When LiZnSb (F-43m) is calculated with HSE06 hybrid DFT, the enthalpy of formation is -0.45 eV atom⁻¹. We ran r2SCAN+rVV10 on Hg1 Lu1 Rb1 Se3 (Cmcm, orthorhombic) and found that its enthalpy of formation is -1.38 eV atom⁻¹. When CaGeN2 (P212121) is calculated with r2SCAN meta-GGA, the enthalpy of formation is -0.80 eV atom⁻¹. When perovskite calcium zirconium sulfide (Pnma, orthorhombic) is calculated with r2SCAN+rVV10, the enthalpy of formation is -2.05 eV atom⁻¹. We ran r2SCAN meta-GGA on Ba2 Br1 Cl5 Pb1 (Cm, monoclinic) and found that its enthalpy of formation is -2.36 eV atom⁻¹. When N5 Ti4 (I4/m, tetragonal) is calculated with DFT (PBEsol), the enthalpy of formation is -1.65 eV atom⁻¹. We ran r2SCAN meta-GGA on LaAu2In2 (I4/mmm) and found that its enthalpy of formation is -0.70 eV atom⁻¹. We ran r2SCAN+rVV10 on Li3BiTe3 (R-3) and found that its enthalpy of formation is -0.78 eV atom⁻¹.